formula & system & theory & remark & result \\
\hline
MoF6 adsorbed on the clean TiN(100) surface & intact molecule, surface coverage 0.86 nm^-2 & RPA@PBEsol//r2SCAN+rVV10 & not checked against measurements & adsorption energy (negative if bound) -4.68 eV \\
a-InGaZnO4 (cooling rate 270 K/ps) & nearest metal to an H on metal at an O vacancy holding two H (charge +2) & LAK ΔSCF on r2SCAN geometries & not checked against measurements; a learned potential made the glass; without the cell's charged background, about 0.2 eV higher per unit of positive charge; some sites include a lasting rearrangement of the glass & core-level Ga 2p binding-energy shift (relative to its element's mean in the defect-free film, mean over 5 sites where that is Ga) 0.42 eV; core-level Ga 2p binding-energy shift (relative to its element's mean in the defect-free film, lowest of 5 sites where that is Ga) 0.18 eV; core-level Ga 2p binding-energy shift (relative to its element's mean in the defect-free film, highest of 5 sites where that is Ga) 0.67 eV \\
amorphous SiO2 bearing 4.1 silicon-bound CH3 groups per square nanometer & C atom (in a molecule with no bond to the surface; bonded to 3 H and C; one of 2 alike) of intact adsorbed Hf(MeCp)2Me(OMe), at a coverage of 0.69/nm² & PBEsol ΔSCF on r2SCAN+rVV10 geometries & not checked against measurements; one small patch, and a learned potential made the glass & core-level C 1s binding-energy shift (relative to C bonded to 3 H and C in gaseous Hf(MeCp)2Me(OMe)) -0.95 eV \\
amorphous HfO2 with 6.7×10¹⁴ OH/cm² & reaction O-[C3H9Si]* + Hf(NMe2)4 → O-Hf(NMe2)3* + [C3H9Si]NMe2 (Hf(NMe2)4 = tetrakis(dimethylamido)hafnium) at a full inhibitor layer of (dimethylamino)trimethylsilane (bound by SiMe3(NMe2) + H* → SiC3H9* + C2H7N; 2.5 per nm²), 1.19 nm² supercell & ωB97M-V//r2SCAN+rVV10 & not checked against measurements; one patch of a glass that a learned potential made; other bonds change too & reaction energy (from the separated reactants to the adsorbed products) -0.48 eV; reaction energy (from the separated reactants to the separated products) -0.19 eV \\
aqueous [Zr(C2H4NO2)(OH)4]⁻ & distorted octahedral, singlet, ligand bound by 1 amine N and 1 carboxyl O; ligand, in any protonation state: glycinate & ωB97M-V/SMD//B3LYP-D4 with no outer waters & - & Wiberg bond order from Zr to the ligand's carboxyl O 0.38; Wiberg bond order from Zr to the ligand's amine N 0.28; lowest Wiberg bond order from Zr to hydroxide 0.73; highest Wiberg bond order from Zr to hydroxide 0.77 \\
surface reaction cyclo[CCCCH(O)CH](a) → CCHCH(O)CC(a) on the Ru(10-15) facet & - & optB88-vdW//rev-vdW-DF2 & the same calculation in rev-vdW-DF2 missed its lab check & activation barrier from the adsorbed reactant 0.72 eV \\
gas-phase dissociative ionization e⁻ + AlH2(vinyl) → AlH2⁺ + C2H3 + 2 e⁻ & - & CCSD(T)//ωB97X-D3(BJ) & not checked against measurements & thermochemical threshold energy at 0 K 11.00 eV \\
otherwise clean Si(001) surface in its 2×1 reconstruction under −1.5% in-plane strain & reaction SiH2Cl* → SiH2* + Cl* (decomposition of an adsorbed fragment; the group's Cl moves to a surface Si atom that is three or more bonds from its site, and its Si atom bonds to a surface Si atom that is two bonds from its site) at the two atoms of one dimer (Si-SiH2Cl and Si-Cl), 2.29 nm² surface cell & r2SCAN+rVV10 & not checked against measurements; a state with two lone dangling bonds may have a lower, spin-polarized form & reaction energy -0.65 eV \\
a-Si3N4 surface bearing 4.3 NH2 groups and 4.3 NH groups per nm² & reaction [C2H4S2]H* + HfCl4 → [C2H4S2]HfCl3* + HCl at a full inhibitor layer of 1,2-ethanedithiol (bound by ethanedithiol + NH2* → C2H5S2* + NH3; 3.4 per nm²), less one molecule per cell,, 1.16 nm² supercell & ωB97M-V//r2SCAN+rVV10 & not checked against measurements; a lower path may exist; its edge-sharing tetrahedra may be unusually reactive; one patch of a glass that a learned potential made; the reference layer relaxed to a lower form; the slab has a lower form & transition-state energy (relative to the separated reactants) 0.24 eV; activation barrier (from the adsorbed state) 1.72 eV \\
otherwise clean Si(001)-2×1 with one P atom substituted at the nearest equivalent top-layer site that is not bonded to the site & reaction SiH2* → SiH* + H* (decomposition of an adsorbed fragment; the group's H moves to a surface Si atom that is bonded to its site) bridging neighbouring atoms of two dimers in one row (Si and Si), 2.36 nm² surface cell & r2SCAN+rVV10 & a structure isn't fully relaxed & zero-point correction to the reaction energy -0.03 eV \\
gaseous TaO2 & name: tantalum dioxide & ωB97X-D3(BJ) & - & Ta-O distance (center to ligand) 1.719 Å; O-Ta-O angle 107 degrees \\
HfO2:Gd (6.25 cat%) in the monoclinic P21/c phase with compensating V_O on 1.56% of sites & in-plane lattice fixed to the polar phase's (111) plane at -2% biaxial strain, most stable orientation of this phase, one Hf30Gd2O63 special quasirandom structure & GGA-PBEsol & not checked against measurements; the monoclinic phase is strongly distorted & shortest edge of the pseudocubic cell 5.067 Å; middle edge of the pseudocubic cell 5.141 Å; longest edge of the pseudocubic cell 5.320 Å \\
rutile TiO2 with 2 Ga for Ti and 1 O vacancy in 8 formula units & lowest arrangement found, (001) film at 0% biaxial strain, space group Cm, the ideal rutile cell's axes a ≤ b & r2SCAN+rVV10 & not checked against measurements; from finite fields, so perhaps 2-3% low & optical permittivity along a 5.36; optical permittivity along b 5.36; optical permittivity along c 6.17 \\
interstitial F at the metastable form of the Σ5 (310)[001] symmetric tilt grain boundary in θ-CuAl2 & Γ = 1/0.91 atoms/nm² & r²SCAN & not checked against measurements & Rice-Wang change in the work of separation per solute atom (negative if embrittling) (solute at its most stable site on either fracture surface) -0.75 eV; change in the work of separation per area (solute at its most stable site on either fracture surface) -0.13 J/m²; free-surface segregation energy from an interstitial site in bulk CuAl2 (negative if bound) (solute at its most stable site on either fracture surface) -1.53 eV \\
gaseous GeH2(iBu) & name: dihydrido(isobutyl)germanium & B2GP-PLYP-D3(BJ)//ωB97X-D3(BJ) & not checked against measurements & vertical ionization energy 7.80 eV; adiabatic ionization energy 6.85 eV; vertical electron affinity 0.74 eV; adiabatic electron affinity 1.42 eV; anion vertical detachment energy 1.97 eV \\
hexagonal wurtzite Al0.75Sc0.25N having Be on 12.5% of its cation sites and compensating vacancies on 4.17% of its N sites & unstressed, disorder represented by a single Al30Sc12Be6N46 quasirandom cell & r2SCAN+rVV10 & - & mean Born effective charge of Al (perpendicular to c) 2.58 e; mean Born effective charge of Al (along c) 2.68 e; mean Born effective charge of Be (perpendicular to c) 1.78 e; mean Born effective charge of Be (along c) 1.70 e; mean Born effective charge of Sc (perpendicular to c) 3.00 e; mean Born effective charge of Sc (along c) 3.31 e \\